Computed values

At the r2SCANh level, In5AlP5As (space group P3m1) shows a calculated band gap E_g of 1.40 eV. At the TASK level, Rb2AuNiF6 (space group Fm-3m) (on the lattice of Rb2AgNiF6) shows a net magnetization of 0.10 μB per atom. According to HSE06+D3, He (space group Fm-3m) has a calculated band gap E_g of 20.46 eV. At the DFT (r2SCAN) level, Mn3Pt (space group Pm-3m) (remark: not the ground state) shows a net magnetization of 3.06 μB per atom. According to EAM (force field), Fe4Co3Ni (space group Pmmm) has a bulk modulus B_0 of 172 GPa. At the DFT (r2SCAN) level, Na₃SiH₇ (space group P4/mbm) shows a ΔE_f of -0.17 eV per atom. According to mBEEF, Sr₅BiPO₂ (space group Cm) (remark: doubtful) has a hole eff. mass (directional harmonic avg.) of 0.587 m0. At the DFT (r2SCAN) level, intermetallic Zr₂PtNi (space group P2₁/m) shows an average Zr-site bond length (7 nearest neighbors) of 2.780 Å.